takedaite (calcium orthoborate), Ca monovacancy (VCa) by r2SCAN with HSE06 band edges (remark: further charges may be stable) → transition level (2+/-) above Ev 0.47 eV, transition level (2+/-) below Ec 6.28 eV, double acceptor level (-/2-) above Ev 1.93 eV, double acceptor level (-/2-) below Ec 4.82 eV
Zn4SeS3 in P-43m, no. 215, Se-on-Zn antisite defect (SeZn) by r2SCAN with HSE06 band edges → double acceptor level (-/2-) above Ev 2.21 eV, double acceptor level (-/2-) below Ec 0.82 eV
Cd2ZnSe3 in Imm2, In on Cd's site by HSE06 hybrid DFT → donor level (+/0) above Ev 1.69 eV, donor level (+/0) below Ec 0.02 eV
ZnBeTe2 in Pmn21, no. 31, Zn-on-Te antisite defect (ZnTe), site 2a at 0 0.86 0.23 by HSE06 hybrid DFT → double donor level (2+/+) above Ev 0.49 eV, double donor level (2+/+) below Ec 2.14 eV, donor level (+/0) above Ev 1.03 eV, donor level (+/0) below Ec 1.60 eV, acceptor level (0/-) above Ev 1.45 eV, acceptor level (0/-) below Ec 1.18 eV
BaGa2As2 in P21/c, no. 14, Ga monovacancy (VGa), site 4e at 0.44 0.01 0.76 by r2SCAN+rVV10 with HSE06 band edges → transition level (-/3-) above Ev 1.04 eV, transition level (-/3-) below Ec 0.70 eV
M-LiTa3O8, O monovacancy (VO), site 8f at 0.15 0.05 0.06 by HSE06 hybrid DFT (remark: further charges may be stable) → double donor level (2+/+) above Ev 3.96 eV, double donor level (2+/+) below Ec 0.98 eV, donor level (+/0) above Ev 4.00 eV, donor level (+/0) below Ec 0.94 eV
BaZn3Sn4O12 in Im-3, no. 204, La dopant on a Ba site (LaBa) by r2SCAN with HSE06 band edges (remark: Its formation energy is below zero at every Fermi level, so either the crystal takes up this defect in bulk, or a competing phase that would limit it isn't listed) → donor level (+/0) above Ev 2.95 eV, donor level (+/0) below Ec 0.01 eV
β-gallium oxide in C2/m, no. 12, Si–Ge complex (SiGa–GeGa) by PBE0 (remark: at or just beyond a band edge in HSE06) → transition level (2+/0) above Ev 4.61 eV, transition level (2+/0) below Ec 0.29 eV
4H-SiC in P63mc, Ga on Si's site next to interstitial F by HSE06 hybrid DFT (remark: at or just beyond a band edge in HSE06) → donor level (+/0) above Ev -0.08 eV, donor level (+/0) below Ec 3.22 eV
CuAl3P2Se2 in P-4m2, no. 115, Co dopant on a Cu site (CoCu) by r2SCAN with HSE06 band edges (remark: further charges may be stable) → donor level (+/0) above Ev 1.05 eV, donor level (+/0) below Ec 0.85 eV
CuSi2P3 in Cc, Al on Si's site, site 4a at 0.01 0.25 0.5 by r2SCAN with HSE06 band edges → acceptor level (0/-) above Ev 0.05 eV, acceptor level (0/-) below Ec 0.93 eV
yttrium fluoride (YF3) in P63/m, no. 176, Zr dopant on an Y site (ZrY) by HSE06 hybrid DFT → triple acceptor level (2-/3-) above Ev 10.13 eV, triple acceptor level (2-/3-) below Ec 0.30 eV
BaInGaF6 in P3m1, no. 156, Ba-on-In antisite defect (BaIn) by r2SCAN with HSE06 band edges → donor level (+/0) above Ev 3.23 eV, donor level (+/0) below Ec 1.58 eV, acceptor level (0/-) above Ev 3.37 eV, acceptor level (0/-) below Ec 1.44 eV
yttrium molybdate (Y2Mo3O12) in Pba2, no. 32, Cl dopant on an O site (ClO), site 4c at 0.18 0.37 0.64 by r2SCAN with HSE06 band edges → donor level (+/0) above Ev 4.06 eV, donor level (+/0) below Ec 0.97 eV
monoclinic zinc tungstate, native W interstitial (W_i) by HSE06 hybrid DFT (remark: further charges may be stable) → transition level (6+/4+) above Ev 1.51 eV, transition level (6+/4+) below Ec 2.87 eV, transition level (4+/2+) above Ev 2.29 eV, transition level (4+/2+) below Ec 2.10 eV, double donor level (2+/+) above Ev 3.12 eV, double donor level (2+/+) below Ec 1.27 eV
InAlN2 in I-42d, no. 122, interstitial H (H_i) by DD-RSH-CAM → donor level (+/0) above Ev 2.88 eV, donor level (+/0) below Ec 0.03 eV